DFT results

Task: estimate the r²SCAN-D4//ωB97X-D3(BJ) result for the reactant adduct in the vapor-phase ligand-exchange step MoF6 + Al(CH3)2Cl → MoClF5 + Al(CH3)2F (total electron spin 0) (remark: not checked against measurements).
Answer: 298 K enthalpy referenced to the isolated reactants -29.7 kJ mol⁻¹

Task: estimate the rev-vdW-DF2 result for CH4 on Al-terminated θ-CuAl2(001).
Answer: ΔE_ZPE upon adsorption 0.02 eV, q_Bader(ads) -0.03 e, change in work function due to adsorption of one adsorbate per 1.46 nm² -0.03 eV and harmonic ν_max of the adsorbate 3055 cm⁻¹

Task: estimate the HSE06 result for missing O atom with N added, near the boundary of amorphous Al2O3 on amorphous InGaZn4O7 (a-Al2O3 side of interface 1, d = 0.1 Å) (remark: one site in one model; not checked against measurements).
Answer: N binding energy at fixed charge state q = +1 (free-atom reference, positive = bound) 4.39 eV and N binding energy at fixed charge state q = 0 (free-atom reference, positive = bound) 4.81 eV

Task: estimate the rev-vdW-DF2 result for the reaction Al(C2H5)2(CH3)* → Al(C2H5)(CH3)* + C2H5* on Al-terminated Al3Ta(110).
Answer: stretched Al-C bond length in the TS geometry (bond breaking) 3.40 Å, rigid-slab imaginary frequency at the first-order saddle point, given as a positive number 45 cm⁻¹, net Bader charge on the adsorbate in the activated complex -0.83 e and zero-point energy correction to the forward activation energy -0.03 eV

Task: estimate the HSE06-D3(BJ)//r²SCAN+rVV10 result for the reaction TiCl3* + F* → Ti vacancy + TiFCl3(g) at a top Ti atom (originally bonded to 4 O and 2 F) on (101) facet of anatase TiO2, fluorinated with 10.3 F per nm² (1.16 nm² surface cell) (remark: not checked against measurements; a state may be metastable).
Answer: energy to desorb the etch product 2.31 eV

Task: estimate the r²SCAN+rVV10 result for the band of the twist of SiH2 bonded to I and O (mixed with the rock of SiH2 bonded to I and O; one mode per cell) at the reacting site before the step O-SiH2I* + H2O → O-SiH2(OH)* + HI (earlier: SiH2I2 binds at O-H and loses I as HI) on OH-terminated α-cristobalite SiO2(101) with 4.9 single Si-OH groups per nm² (cell area 1.6 nm²) (remark: not checked against measurements).
Answer: infrared intensity per cell for polarization perpendicular to the surface 7.1 km/mol

Q: What does LAK on r²SCAN geometries give for heavily doped SiGe (F-43m) with 0.926% substitution of Ge by P ([P] = 2.2×10²⁰ cm⁻³) (ordered-alloy model without spin-orbit coupling, periodic arrangement of neutral dopant atoms, undoped bulk r2SCAN cell dimensions) (remark: the same calculation in HSE06 missed its lab check)?
A: The Fermi energy E_F above the valence-band maximum (VBM) is 1.197 eV, the m*_e,opt is 0.334 m_e and the intraband plasma frequency is 0.947 eV.

Task: estimate the r²SCAN+rVV10//rev-vdW-DF2 result for alpha-WC (remark: not checked against measurements).
Answer: formation enthalpy at 298 K including harmonic vibrational contributions -0.228 eV atom⁻¹